First-principles data

At the DFT-HSE06 level, ordered AlTa0.5Nb0.5O4 [#2] shows a calculated E_g^dir of 4.878 eV.